In3NAs2 (space group P3m1, #156), Ge-for-As substitution (site 1 of 2), 12.5% Ge; DFT-LDA; mean density of states in a window of roughly ±0.4 eV centred on E_F 0.180 states/eV per atom
W2Si3Ge (space group Amm2, #38), neutral Si on the W site (next to 2 Ge and 8 Si), 36-atom cell; DFT (r2SCAN); mean density of states in a window of roughly ±0.4 eV centred on E_F 0.218 states/eV per atom
NbMo2WSe8 (space group Pmm2, #25); optB88-vdW; mean density of states in a window of roughly ±0.4 eV centred on E_F 0.334 states/eV per atom
WSiC2 (space group P3m1, #156), B-for-Si substitution (site 1 of 3), 11.1% B; DFT (PBEsol); mean density of states in a window of roughly ±0.4 eV centred on E_F 0.332 states/eV per atom